Simulation summary

Calculations on the reaction SiH3Cl(g) → SiH2Cl* + H* (dissociative adsorption) at the two atoms of one dimer (bare Ge and bare Ge) on Cl/Ge(001)-(2×1), Cl-covered everywhere but the reaction site (2.56 nm² simulation cell) with transition-state theory on HSE06-D3(BJ)//r2SCAN+rVV10 (remark: r2SCAN+rVV10 missed its lab check on barriers) yield a common logarithm of the barrier-crossing frequency per free site, in s⁻¹, from the gas at 1 Torr and 300 °C of 2.3, a common logarithm of the barrier-crossing frequency per free site, in s⁻¹, from the gas at 1 Torr and 400 °C of 2.2, a common logarithm of the barrier-crossing frequency per free site, in s⁻¹, from the gas at 1 Torr and 500 °C of 2.2, a log10 of the rate constant in s⁻¹ from the adsorbed state at 300 °C of 7.4, a log10 of the rate constant in s⁻¹ from the adsorbed state at 400 °C of 8.2 and a log10 of the rate constant in s⁻¹ from the adsorbed state at 500 °C of 8.7.

With transition-state theory on RPBE//r2SCAN+rVV10, we obtain for the etch step (*NH)SiF(CH3)2 + HCl(g) → *NH2 + SiClF(CH3)2(g) (HCl breaking the last Si-N back bond) on SiO<sub>2</sub>(101) surface in the α-cristobalite phase with a silanol number of 4.9 OH/nm² (single silanols) (lateral cell size: 1.63 nm²) (remark: r2SCAN+rVV10 missed its lab check on barriers; a higher saddle may lie on the way; the saddle covers only a later part of the step) a log10 of the elementary-step rate per free surface site in s⁻¹ from the gas at p = 1 Torr and T = 25 °C of -9.5, a log10 of the elementary-step rate per free surface site in s⁻¹ from the gas at p = 1 Torr and T = 250 °C of -4.6, a log10 of the elementary-step rate per free surface site in s⁻¹ from the gas at p = 1 Torr and T = 600 °C of -2.0 and a log10 of the rate constant in s⁻¹ for reaction from the adsorbed state at 25 °C of -1.5.

With transition-state theory on HSE06-D3(BJ)//r2SCAN+rVV10 with a ωB97M-V cluster correction, we obtain for the etch step (*Si)2(*SiH)SiBr + Br2(g) → (*Si)2SiBr2 + *SiHBr (Br2 breaking the Si-Si dimer bond) on (100) silicon with a 2×1 dimer reconstruction and every dimer atom singly H-terminated (lateral cell size: 1.18 nm²) (remark: r2SCAN+rVV10 missed its lab check on barriers; a lower path may exist; for an etchant aimed at that atom, though a free one may go elsewhere) a log10 of the elementary-step rate per free surface site in s⁻¹ from the gas at p = 1 Torr and T = 25 °C of -7.0, a log10 of the elementary-step rate per free surface site in s⁻¹ from the gas at p = 1 Torr and T = 250 °C of -3.1, a log10 of the elementary-step rate per free surface site in s⁻¹ from the gas at p = 1 Torr and T = 600 °C of -0.9, a log10 of the rate constant in s⁻¹ for reaction from the adsorbed state at 25 °C of -2.9, a log10 of the rate constant in s⁻¹ for reaction from the adsorbed state at 250 °C of 3.7 and a log10 of the rate constant in s⁻¹ for reaction from the adsorbed state at 600 °C of 7.1.